Calculated properties

Compound  Symmetry  System  Theory  Vacuum work function [eV]
MgAg8Sn2  C2/m  (110) surface, 3.9 Å film  HSE06 hybrid DFT  4.41
GaPdMg  -  (10-10) slab, approximately 8 Å thick, indexed in the ordered unit cell, with Y on the outermost Ga sites  MS0  3.49
monoclinic VNb2C2  C2/m  (0 0 1) face, t_film = 22.1 Å  v2-sregTM  3.39
monoclinic WTl2Cl4Br2  C2/m  (0 0 1) face, t_film = 11.4 Å  rev-vdW-DF2  4.66